First-principles data

monoclinic PbMgSnHgTe4 (P2/m) | PET-OMat-S (machine-learned potential) | highest zone-center phonon frequency of the computed cell 217.0 cm-1
monoclinic Pb4Se3Te (C2/m) | DFT (PBEsol) | highest zone-center phonon frequency of the computed cell 133.3 cm-1
cubic CsKGeCl6 (F-43m) | DFT (r2SCAN) | highest zone-center phonon frequency of the computed cell 305.1 cm-1 | alloy formation enthalpy from the I4/m parent compounds K2GeCl6 and Cs2GeCl6 8.644 meV atom⁻¹
monoclinic CaNiSi2 (C2/m) | MACE-MPA-0 (machine-learned potential) | highest zone-center phonon frequency of the computed cell 366.0 cm-1
tetragonal Co4Rh (I4/m) | PET-OMat-S (machine-learned potential) | highest zone-center phonon frequency of the computed cell 231.8 cm-1
AlGa2B6 (R-3m) | DFT (r2SCAN) (remark: doubtful) | highest zone-center phonon frequency of the computed cell 932.3 cm-1
FeRh2In (R-3m) | SevenNet-0 (machine-learned potential) (remark: not the ground state) | highest zone-center phonon frequency of the computed cell 184.0 cm-1
monoclinic Ba4NaCuO6 (C2/m) | DFT (r2SCAN) | highest zone-center phonon frequency of the computed cell 588.2 cm-1
triclinic NaLiNi2O4 (P-1) | DFT (r2SCAN) | highest zone-center phonon frequency of the computed cell 612.1 cm-1 | maximum site-projected spin moment 0.883 μB | alloy formation enthalpy from the P21/c parent compounds NaNiO2 and LiNiO2 18.31 meV atom⁻¹
La6SnPbO4 (Cmmm) | SevenNet-0 (machine-learned potential) | highest zone-center phonon frequency of the computed cell 334.5 cm-1
triclinic TaNbP4 (P1) | DFT (r2SCAN) | highest zone-center phonon frequency of the computed cell 446.6 cm-1
Rb4TeHI (I4mm) | hybrid DFT (HSE06) | highest zone-center phonon frequency of the computed cell 636.0 cm-1
monoclinic CsIS2O (Cm) | DFT (PBEsol) | highest zone-center phonon frequency of the computed cell 727.0 cm-1 | alloy formation enthalpy from the R3m parent compounds CsIO3 and CsIS3 57.58 meV atom⁻¹
orthorhombic La2O2S (Pnnm) | DFT (r2SCAN) | highest zone-center phonon frequency of the computed cell 562.1 cm-1
orthorhombic K3RbCl4F4 (Amm2) | DFT (r2SCAN) | highest zone-center phonon frequency of the computed cell 435.1 cm-1 | alloy formation enthalpy from the I4/mmm parent compounds RbClF and KClF 4.955 meV atom⁻¹
monoclinic Hf3ZrS8 (Pm) | r2SCAN+D3(BJ) | highest zone-center phonon frequency of the computed cell 342.1 cm-1 | alloy formation enthalpy from the R-3m parent compounds HfS2 and ZrS2 0.566 meV atom⁻¹